{"formula": "amorphous ternary oxide containing indium and zinc in a mole ratio of 1 to 2", "case": "In atom (with a share of the trapped electrons; neighbours O at 2.22, 2.22, 2.35 and 2.43 Å; nearest metal Zn at 2.69 Å; 1.93 Å from the defect) at an O vacancy holding one H (charge -1; as H on metal; the missing O was bonded to 1 In and 3 Zn; nearest metals In at 1.9 Å, Zn at 1.9 Å, Zn at 2.3 Å, Zn at 2.4 Å and Zn at 3.6 Å)", "xc": "HSE06 ΔSCF on r2SCAN geometries", "remark": "not checked against measurements; a learned potential made the glass; it may ionize in a larger cell; metals trap two of the electrons, and in HSE06 such forms are almost never as stable as charge +1; without the cell's charged background, about 0.2 eV higher per unit of positive charge", "XPS chemical shift ΔEb of the In 3d level relative to its mean in the defect-free film [eV]": -0.70}
{"formula": "amorphous mixed oxide of indium, gallium and zinc in the atomic proportions 4:2:3", "case": "In atom (neighbours O at 2.09, 2.18, 2.22, 2.27 and 2.43 Å; H at 1.80 Å; nearest metal In at 3.08 Å; 1.8 Å from the defect) at an O vacancy holding two H (charge +2; as one H on metal and a hydroxyl; the missing O was bonded to 3 In; nearest metals In at 2.1 Å, In at 2.5 Å, Zn at 2.8 Å, In at 2.9 Å and Zn at 3.4 Å)", "xc": "LAK ΔSCF on r2SCAN geometries", "remark": "not checked against measurements; a learned potential made the glass; without the cell's charged background, about 0.2 eV higher per unit of positive charge", "XPS chemical shift ΔEb of the In 3d level relative to its mean in the defect-free film [eV]": 0.08}
{"formula": "amorphous mixed oxide of indium, gallium and zinc in the atomic proportions 2:1:2", "case": "metal with a share of the trapped electrons at interstitial H (charge -1; with two electrons trapped on metals)", "xc": "LAK ΔSCF on r2SCAN geometries", "remark": "not checked against measurements; a learned potential made the glass; without the cell's charged background, about 0.2 eV higher per unit of positive charge; most sites may ionize in a larger cell; some sites aren't minima in HSE06; most sites include a lasting rearrangement of the glass; most sites are probably less stable than at charge +1", "avg. ΔBE(In 3d) (19 In sites, vs. mean In BE of the defect-free film) [eV]": -0.50, "lowest In 3d binding energy shift among 19 In sites with respect to the In average in the defect-free film [eV]": -0.94, "In 3d core-level binding energy shift relative to the In average in the defect-free film (maximum over 19 sites where the atom is In) [eV]": -0.08, "In 3d ⟨ΔEb⟩ over the 10 sites with bonds to 4 O (zero at the mean In binding energy of the film without defects) [eV]": -0.59, "In 3d ⟨ΔEb⟩ over the 8 sites with bonds to 5 O (zero at the mean In binding energy of the film without defects) [eV]": -0.38}
{"formula": "amorphous In-Ga oxide (In:Ga = 2:1)", "case": "In atom (with a share of the trapped electrons; neighbours O at 2.14, 2.16, 2.23 and 2.24 Å; nearest metal In at 2.90 Å; 1.81 Å from the defect) at an O vacancy (charge 0; the missing O was bonded to 2 In and 1 Ga; nearest metals In at 1.5 Å, In at 1.8 Å, Ga at 1.9 Å, Ga at 3.5 Å and In at 3.6 Å)", "xc": "HSE06 ΔSCF on r2SCAN geometries", "remark": "not checked against measurements; a learned potential made the glass", "XPS chemical shift ΔEb of the In 3d level relative to its mean in the defect-free film [eV]": -0.41}
{"formula": "a-InGaZnO4 at a low density of 4.75 g/cm³", "case": "In atom (neighbours O at 2.05, 2.10, 2.12, 2.13 and 2.19 Å; nearest metal Ga at 2.84 Å), defect-free quenched configuration #1", "xc": "LAK ΔSCF on r2SCAN geometries", "remark": "not checked against measurements; a learned potential made the glass", "XPS chemical shift ΔEb of the In 3d level relative to its mean in the defect-free film [eV]": -0.07}
{"formula": "amorphous In2O3", "case": "In atom (neighbours O at 2.05, 2.14, 2.15, 2.35 and 2.55 Å; H at 1.84 Å; nearest metal In at 3.18 Å; 1.84 Å from the defect) at interstitial H (charge -1; as H on metal; nearest metals In at 1.8 Å, In at 2.0 Å, In at 2.8 Å, In at 3.2 Å and In at 3.3 Å)", "xc": "HSE06 ΔSCF on r2SCAN geometries", "remark": "not checked against measurements; a learned potential made the glass; usually not the lowest form at this charge; without the cell's charged background, about 0.2 eV higher per unit of positive charge", "XPS chemical shift ΔEb of the In 3d level relative to its mean in the defect-free film [eV]": -0.03}
{"formula": "amorphous In-Ga-Zn oxide (In:Ga:Zn = 3:1:2)", "case": "In atom (neighbours O at 2.05, 2.06, 2.19, 2.30 and 2.32 Å; nearest metal Zn at 2.94 Å), defect-free, quenched sample 1", "xc": "LAK ΔSCF on r2SCAN geometries", "remark": "not checked against measurements; a learned potential made the glass", "XPS chemical shift ΔEb of the In 3d level relative to its mean in the defect-free film [eV]": 0.29}
{"formula": "amorphous mixed oxide of indium, gallium and zinc in the atomic proportions 2:1:1", "case": "In atom (with a share of the trapped electrons; neighbours O at 2.11, 2.18, 2.26 and 2.40 Å; nearest metal In at 3.18 Å; 1.63 Å from the defect) at an O vacancy (charge 0; the missing O was bonded to 2 In and 1 Ga; nearest metals In at 1.6 Å, In at 1.8 Å, In at 2.7 Å, Ga at 2.8 Å and Ga at 3.4 Å)", "xc": "HSE06 ΔSCF on r2SCAN geometries", "remark": "not checked against measurements; a learned potential made the glass", "XPS chemical shift ΔEb of the In 3d level relative to its mean in the defect-free film [eV]": -0.27}
{"formula": "amorphous ternary oxide containing indium and zinc in a mole ratio of 2 to 1", "case": "In atom (neighbours O at 2.07, 2.07, 2.11, 2.16 and 2.36 Å; nearest metal Zn at 3.11 Å; 2.34 Å from the defect) at an O vacancy (charge +2; the missing O was bonded to 4 In; nearest metals In at 2.0 Å, In at 2.1 Å, In at 2.3 Å, In at 2.6 Å and In at 3.4 Å)", "xc": "r2SCAN ΔSCF", "remark": "not checked against measurements; a learned potential made the glass; without the cell's charged background, about 0.2 eV higher per unit of positive charge", "XPS chemical shift ΔEb of the In 3d level relative to its mean in the defect-free film [eV]": 0.15}
{"formula": "amorphous ternary oxide containing indium and gallium in a mole ratio of 3 to 1", "case": "In atom (with a share of the trapped electrons; neighbours O at 2.20, 2.24 and 2.30 Å; nearest metal In at 2.89 Å; 1.87 Å from the defect) at an O vacancy (charge 0; the missing O was bonded to 4 In; nearest metals In at 1.9 Å, In at 2.1 Å, In at 2.3 Å, In at 3.0 Å and Ga at 3.2 Å)", "xc": "LAK ΔSCF on r2SCAN geometries", "remark": "not checked against measurements; a learned potential made the glass; it may ionize in a larger cell", "XPS chemical shift ΔEb of the In 3d level relative to its mean in the defect-free film [eV]": -0.52}
{"formula": "amorphous In-Ga oxide (In:Ga = 1:2)", "case": "In atom (with a share of the trapped electrons; neighbours O at 2.32, 2.33, 2.38, 2.43 and 2.61 Å; nearest metal In at 3.11 Å; 3.54 Å from the defect) at interstitial H (charge -1; as a hydroxyl; nearest metals Ga at 2.5 Å, In at 2.6 Å, Ga at 2.7 Å, In at 2.7 Å and In at 3.5 Å)", "xc": "r2SCAN ΔSCF", "remark": "not checked against measurements; a learned potential made the glass; metals trap two of the electrons, and in HSE06 such forms are almost never as stable as charge +1; includes a lasting rearrangement of the glass; without the cell's charged background, about 0.2 eV higher per unit of positive charge", "XPS chemical shift ΔEb of the In 3d level relative to its mean in the defect-free film [eV]": -0.32}
{"formula": "amorphous ternary oxide containing indium and zinc in a mole ratio of 5 to 1", "case": "In atom (neighbours O at 2.03, 2.15, 2.16, 2.31 and 2.36 Å; H at 1.82 Å; nearest metal Zn at 2.98 Å; 1.82 Å from the defect) at interstitial H (charge -1; as H on metal; nearest metals In at 1.8 Å, In at 2.6 Å, In at 2.7 Å, In at 3.0 Å and In at 3.1 Å)", "xc": "r2SCAN ΔSCF", "remark": "not checked against measurements; a learned potential made the glass; usually not the lowest form at this charge; without the cell's charged background, about 0.2 eV higher per unit of positive charge", "XPS chemical shift ΔEb of the In 3d level relative to its mean in the defect-free film [eV]": -0.55}